{"formula": "a-HfO2 with an OH site density of 6.7 sites/nm²", "case": "tris(methylcyclopentadienyl)yttrium adsorbed on a full inhibitor layer of (dimethylamino)trimethylsilane (bound by SiMe3(NMe2) + H* → SiC3H9* + C2H7N; 2.5 per nm²), lateral cell area 1.19 nm², under 10 Pa of gas", "xc": "transition-state theory on r2SCAN+rVV10", "remark": "not checked against measurements; one patch of a glass that a learned potential made; with estimated vibrations", "lg θ_eq for molecular adsorption at 250 °C, with no reactions considered": -6.6}
{"formula": "bare W(110)", "case": "tris(tert-butoxy)(hydroxy)silane adsorbed on a full inhibitor layer of butanethiol (bound by BuSH → C4H9S* + ½ H2; 6.1 per nm²), less one molecule per cell,, 1.48 nm² cell, gas at 10 Pa", "xc": "transition-state theory on rev-vdW-DF2//r2SCAN+rVV10", "remark": "not checked against measurements; the reference layer relaxed to a lower form; with estimated vibrations", "lg θ_eq for molecular adsorption at 250 °C, with no reactions considered": -10.3}
{"formula": "amorphous SiO2 with 4.1 F per nm²", "case": "bis(cyclopentadienyl)ruthenium adsorbed, 1.45 nm² cell, gas at 10 Pa", "xc": "transition-state theory on rev-vdW-DF2//r2SCAN+rVV10", "remark": "not checked against measurements; one patch of a glass that a learned potential made; the slab has a lower form", "lg θ_eq for molecular adsorption at 250 °C, with no reactions considered": -7.9}